Computed values

H-covered Si(001)-(2×1) with rebonded SB step edges, apart from the reacting sites, reaction B(CH3)3(g) → B(CH3)2* + CH3* (dissociative adsorption) at two neighbouring rebonded atoms at a step's foot (bare Si and bare Si), surface cell area 4.73 nm² | r2SCAN+rVV10 | B–Si distance for the bond formed in the reaction, in the product: 2.03 Å | C–Si distance for the bond formed in the reaction, in the product: 1.89 Å
oxygen vacancy defect in an amorphous Al₂O₃ capacitor with top and bottom Mo(110) electrodes, distance to the outermost electrode plane 1.1 Å, interface 1, neighbours: 1 Al, 3 Mo, sheet density 8.9×10¹³ cm⁻² | GGA-PBEsol (remark: one site in one model; not checked against measurements) | ΔE_f at the gate-electrode Fermi level, O₂ molecules as reference: 3.98 eV | gettering energy of this site's O into interior interstitial sites of the electrode (negative = favorable): 3.19 eV | O transfer energy from this site to the nearer interface (negative = favourable): -0.23 eV
bare TiN(100) slab, bis(ethylcyclopentadienyl)ruthenium adsorbed on a full inhibitor layer of pivalic acid (bound by tBuCOOH → C5H9O2* + ½ H2; 3.9 per nm²), 1.78 nm² supercell, gas pressure 10 Pa | transition-state theory on rev-vdW-DF2//r2SCAN+rVV10 (remark: not checked against measurements; its electronic state is in doubt; the reference layer relaxed to a lower form; with estimated vibrations) | log10 of the equilibrium fractional coverage by the intact molecule at 250 °C, ignoring reactions: -10.6
Se vacancy in freestanding monolayer 1T-ZrSe₂ | r2SCAN+rVV10 (remark: depends on the cell's size; not checked against measurements) | formation energy for q = 0 with μ_Se = E(bulk Se): 2.80 eV | zero-charge formation energy in Zr-rich growth conditions: 0.55 eV | zero-charge formation energy in Se-rich growth conditions: 2.80 eV
reaction RuO(dmpd)* → RuO* + dmpd* on Ru(0001), dmpd: 2,4-dimethylpentadienyl | harmonic transition-state theory on RPBE//rev-vdW-DF2 (remark: the barrier may be far too high, as the path may not begin at the reactant's lowest pose; an earlier saddle may be higher) | log10 k_fwd (s⁻¹) at 200 °C: 0.7 | log10 k_fwd (s⁻¹) at 300 °C: 2.8 | log10 k_fwd (s⁻¹) at 400 °C: 4.3 | log10 k_b (s⁻¹ per site, unit coverages) at 300 °C: -0.6
amorphous indium zinc oxide with an atomic In:Zn ratio of 1:3, O atom (of those within 4 Å) whose 1s level changes most at an O vacancy holding two H (charge 0) | r²SCAN (remark: such values missed their lab check; a learned potential made the glass; some sites include a lasting rearrangement of the glass) | site-averaged magnitude of C_Q for ¹⁷O (4 sites): 4.30 MHz | unsigned ¹⁷O QCC (C_Q), min. over 4 sites: 3.39 MHz | unsigned ¹⁷O QCC (C_Q), max. over 4 sites: 5.01 MHz | 1σ scatter of absolute ¹⁷O C_Q values over 4 sites: 0.74 MHz
amorphous In-Ga oxide (In:Ga = 3:1), In atom (bonded to 5 O; to 6 O without the defect; 2.45 Å from the defect) at an O vacancy (charge +2; the missing O was bonded to 2 In and 1 Ga; nearest metals In at 2.4 Å, In at 2.5 Å, Ga at 3.0 Å, In at 3.2 Å and Ga at 3.4 Å) | r²SCAN (remark: such values missed their lab check, which had only other elements; a learned potential made the glass) | ¹¹⁵In quadrupole coupling C_Q (eQV_zz/h): 238 MHz | EFG asymmetry parameter η: 0.65
aqueous cleavage of the Si-H bond of Si(SiH3)(CH3)(OH)-H (a cluster model of silicon with carbon) by water, associative pathway in pure water, 3 extra explicit H2O | PBE0-D3(BJ)/SMD//B3LYP-D4 (remark: this method missed its lab check; the change with temperature is unreliable) | base-10 logarithm of the per-bond Eyring rate (s⁻¹) in neat water at 80 °C: -4.6 | base-10 logarithm of the per-bond Eyring rate (s⁻¹) in neat water at 160 °C: -3.0